DFT results

[r2SCAN on HSE06 geometries] monoclinic HfO₂, Si-Ti pair (SiHf–TiHf), charge +1, spin 1/2, about C1 symmetry, nucleus: O with 3 Hf at 2.06 to 2.16 Å, 2.57 Å from the atom with the most spin (remark: a lower, rearranged state exists; in a test radical the isotropic part was over 25% off the all-electron value): isotropic ¹⁷O hyperfine coupling a = -5.47 MHz, axial ¹⁷O hyperfine coupling b (A∥ = a + 2b) = -2.69 MHz